According to DFT (r2SCAN), Heusler YCu2In has a formation energy of -0.4 eV per atom.

At the DFT (r2SCAN) level, Ca15Ir16In8 [Pmm2] (no spin) shows a formation energy of -0.5 eV per atom.

According to DFT (r2SCAN), jeppeite (potassium hexatitanate) [C2/m, #12] has a formation energy of -3.2 eV per atom.

According to DFT (r2SCAN), lutetium(III) telluride [R-3m, #166] has a formation energy of -1.5 eV per atom.

At the DFT (r2SCAN) level, Zr3Ru2Pb2 [I4/mmm, #139] shows a formation energy of -0.4 eV per atom.

At the PBE0 level, NaMn2FeO6 [C2/m, #12] shows a formation energy of -1.7 eV per atom.

At the DFT (r2SCAN) level, Li3CoN2 [Ibam, #72] shows a formation energy of -0.4 eV per atom.

At the DFT (r2SCAN) level, strontium tetraborate [Pmn21, #31] shows a formation energy of -2.8 eV per atom. As measured, it has a formation enthalpy of -3332.6 kJ/mol, or -2.8783 eV/atom (orthorhombic, 298 K).

At the r2SCAN+rVV10 level, Ba4ZrAs4 [P42/nmc, #137] shows a formation energy of -1.4 eV per atom.

According to DFT (r2SCAN), Ti3Cu2O [P4132, #213] has a formation energy of -1.0 eV per atom.

According to r2SCANh, Bi2Ti5Sn17O48 [C2, #5] has a formation energy of -2.1 eV per atom.

According to DFT (r2SCAN), Ta4W2C5 [C2/m, #12] has a formation energy of -0.4 eV per atom.

At the r2SCAN+U level, Cu3SnTa3O11 [R-3c, #167] shows a formation energy of -2.3 eV per atom.

At the DFT-PBEsol level, MgPd3Te4 [P-3m1, #164] shows a formation energy of -0.4 eV per atom.

At the DFT (r2SCAN) level, Ba8Sr8Ca7GdMo8O47N [P1, #1] shows a formation energy of -2.9 eV per atom.

According to DFT (r2SCAN), ordered KHf0.75Ti2.25N4 [P4mm, #99] has a formation energy of -1.5 eV per atom.